First-principles data

With HSE06, we obtain for nadorite (PbSbO₂Cl) a calculated band gap of 2.80 eV.